Simulation summary

Task: estimate the rev-vdW-DF2 result for the transition state for diffusion of O into the Si-terminated C54-TiSi2(111) surface (axes a < b < c, 1.5 O atoms/nm², between its most stable site on the surface and that up to 2.15 Å deep) (remark: the clean surface is partly reconstructed).
Answer: vibrational frequency of O in the fixed host (lower of two modes across the path) 444 cm⁻¹ and vibrational frequency of O in the fixed host (higher of two modes across the path) 569 cm⁻¹